Compound, Case, Functional, Remark, Piezoelectric coefficient e33 [C m⁻²], Piezoelectric coefficient e31 [C m⁻²], Piezoelectric coefficient e32 [C m⁻²], Piezoelectric coefficient e15 [C m⁻²], Piezoelectric coefficient e24 [C m⁻²]
orthorhombic Pca2_1 ZrO2 with La and Ce on 6.25% and 3.12% of the cation sites and compensating V_O on 1.56% of the O sites, "stress-free, one quasi-random Zr29La2CeO63 cell, single domain, axis 1 the long one and 3 along the polarization as counted from fluorite", DFT (LDA), not checked against measurements, -1.71, -0.51, -1.56, -0.05, 0.82
polar orthorhombic (Pca21) HfO2, "(101) film at -2% biaxial strain, single domain, axis 1 the long one and 3 along the polarization as counted from fluorite", DFT (LDA), not checked against measurements, -1.76, -1.17, -1.66, -0.15, 0.69